DFT results

compound & space group & case & theory & remark & calculated energy gap [eV] \\
\hline
CuNCO & P21/m & ε_biax = +0.75% in the (001) plane & TPSSh & - & 3.98 \\
SeO2 & Pmc21 & - & rev-vdW-DF2 & doubtful: it relaxed to a cell whose proportions differ from the given one's by over 8% & 3.44 \\